- Ca5Pb3 (space group P6_3/mcm), relaxed using the r2SCAN functional: PBEsol + Boltzmann transport with a constant relaxation time (remark: the same calculation in r2SCAN missed its lab check on Hall coefficients for a constant mean free path; so anisotropic that a polycrystal's value can lie far from the mean) ordinary weak-field Hall coefficient at 295 K (negative if electron-like) (field along a) -1.43 ×10⁻¹⁰ m³/C, ordinary weak-field Hall coefficient at 295 K (negative if electron-like) (field along c) -29.5 ×10⁻¹⁰ m³/C, ordinary weak-field Hall coefficient at 295 K (negative if electron-like) (averaged over directions) -10.8 ×10⁻¹⁰ m³/C
- Ga(acac)3 adsorbed on bare Cu(111), coverage 0.67 per nm², intact: r2SCAN+rVV10 deformation energy of the surface 0.08 eV, deformation energy of the adsorbate 0.59 eV, interaction energy of the deformed adsorbate and surface -1.91 eV, nonlocal dispersion term of the adsorption energy -1.20 eV
- gas-phase dissociative ionization e⁻ + SnMeF3 → SnMeF2⁺ + F + 2 e⁻: PBE0-D3(BJ)//ωB97X-D3(BJ) (remark: not checked against measurements) thermochemical threshold energy at 0 K 13.07 eV
- two-atom system of uncharged Mn and Nb in free space, lowest electronic state found, head-on collision, vs. center-of-mass energy: scalar-relativistic r2SCAN (remark: not checked against measurements) distance of closest approach (at 1000 eV) 0.590 Å, distance of closest approach (at 3000 eV) 0.4089 Å
- amorphous indium gallium zinc oxide with an atomic ratio of In:Ga:Zn = 2:1:3, Zn atom (bonded to 4 O and 1 H; to 5 O without the defect; 2.01 Å from the defect) at an O vacancy holding one H (charge +1; as H on metal; the missing O was bonded to 1 In, 2 Ga and 1 Zn; nearest metals Ga at 1.8 Å, Zn at 2.0 Å, Ga at 2.3 Å, In at 2.6 Å and In at 3.3 Å): DFT (r2SCAN) (remark: such values missed their lab check; a learned potential made the glass) quadrupole coupling C_Q of ⁶⁷Zn 16.1 MHz, field-gradient asymmetry η 0.54
- 3C-SiC (space group F-43m), interstitial Zn, charge +2, no free-carrier scattering, 1e20 defects/cm³, 300 K, relaxation-time approximation: PBEsol (partly with r2SCAN force constants) + T-matrix and Boltzmann transport (remark: the same calculation in r2SCAN missed its lab check on dopants that give free carriers; the defect's scattering is probably a little low; may not be converged in the phonon mesh) phonon frequency (below which 50% of the heat is carried) 2.1 THz, phonon mean free path (below which 50% of the heat is carried) 1600 nm
- bare AlN(10-10), surface Al atom (bonded to 3 N, and to F of the adsorbate; 0.1 Å below the adsorbate-free surface's top heavy atom) beside intact adsorbed SF6, coverage 1.08 per nm²: r2SCAN ΔSCF on r2SCAN+rVV10 geometries (remark: its lab check passed, but had no case like this; its calibration, in a metal, may not carry over; at best metastable, as a reacted form is lower) core-level Al 2p3/2 binding energy (from the vacuum level of the adsorbate-free surface, calibrated to one measured line) 78.44 eV
- amorphous In-Zn oxide (In:Zn = 1:3), O atom (bonded to 2 In and 2 Zn; 3.17 Å from the defect) at an O vacancy (charge +2; the missing O was bonded to 4 In; nearest metals In at 2.2 Å, In at 2.5 Å, In at 2.6 Å, In at 2.6 Å and Zn at 2.9 Å): DFT (r2SCAN) (remark: not checked against measurements; a learned potential made the glass; without the cell's charged background, about 0.2 eV higher per unit of positive charge; with the core hole its sign may differ) initial-state O 1s binding-energy shift (relative to its element's mean in the defect-free film) 0.46 eV, initial-state O 1s binding-energy shift (relative to the same atom without the defect) 0.10 eV
- gallium zinc oxide (amorphous, 1 Ga per 2 Zn), O atom (bonded to 4 Zn; 3.08 Å from the defect) at an O vacancy holding one H (charge +1; as H on metal; the missing O was bonded to 4 Zn; nearest metals Zn at 1.8 Å, Zn at 2.0 Å, Zn at 2.5 Å, Zn at 3.0 Å and Ga at 3.0 Å): LAK on r2SCAN geometries (remark: such values missed their lab check; a learned potential made the glass) quadrupole coupling C_Q of ¹⁷O -2.18 MHz
- gaseous Mo(MeCp)(CO)2, name: dicarbonyl(methylcyclopentadienyl)molybdenum: B2GP-PLYP-D3(BJ)//ωB97X-D3(BJ) (remark: not checked against measurements) vertical electron affinity 1.61 eV, adiabatic electron affinity 1.85 eV
- N* on clean GaAs(110), θ = 0.74 nm⁻²: r2SCAN+rVV10 (remark: this method missed its lab check; a bond of the surface opens) adsorption energy (negative if bound) -3.24 eV, adsorption energy (against half a free N2 molecule) 1.55 eV
- MoF6(ads) → MoF5(ads) + F(ads) on Mo(110) at a B precoverage of 23.2 nm⁻², in-plane cell area 1.12 nm²: harmonic transition-state theory on r2SCAN+rVV10//rev-vdW-DF2 (remark: the same calculation in rev-vdW-DF2 missed its lab check on clean surfaces' barriers; a ligand has nearly left the adsorbed molecule; only an estimate, as no saddle converged; may be too fast, as any rise to the separated fragments isn't counted) log10 of the backward rate constant in s⁻¹ (300 °C, per site at unit coverages) -1.0
- pseudomorphic Fe on clean Ti-terminated TiN(111): r2SCAN+rVV10 lower principal misfit strain (positive if stretched) (against its own bcc (110)) 4.6 %, higher principal misfit strain (positive if stretched) (against its own bcc (110)) 28.1 %, biaxial misfit strain (positive if stretched) (against fcc (111) at the same volume per atom) 17.4 %
- gas-phase dissociative ionization e⁻ + HfF(NMe2)2 → Hf(NMe2)2 + F⁺ + 2 e⁻: ωB97M-V//ωB97X-D3(BJ) (remark: not checked against measurements) thermochemical threshold energy at 0 K 24.08 eV
- C diffusion along the Σ5 (001) twist grain boundary in fcc Rh: DFT (r2SCAN) (remark: this method missed its lab check) segregation energy from its most stable site in bulk Rh (negative if bound) -0.58 eV
- non-crystalline Al2O3 with 7.2 surface OH groups per square nanometer, reaction O-H* + Ru(tmm)(CO)3 → O-Ru(CO)3(tmm·H)* (Ru(tmm)(CO)3 = tricarbonyl(trimethylenemethane)ruthenium) at a full inhibitor layer of bis(dimethylamino)dimethylsilane (bound by SiMe2(NMe2)2 + H* → SiC4H12N* + C2H7N; 1.8 per nm²), A = 1.11 nm², P = 10 Pa: transition-state theory on HSE06-D3(BJ)//r2SCAN+rVV10 (remark: not checked against measurements; an unconfirmed saddle; one patch of a glass that a learned potential made; the product can fall back, so it assumes a further step that takes 1 s; the slab has a lower form; with estimated vibrations) log10 of the net rate per site in s⁻¹, ignoring competing reactions (150 °C) -24.6, log10 of the net rate per site in s⁻¹, ignoring competing reactions (250 °C) -22.6, log10 of the net rate per site in s⁻¹, ignoring competing reactions (350 °C) -21.2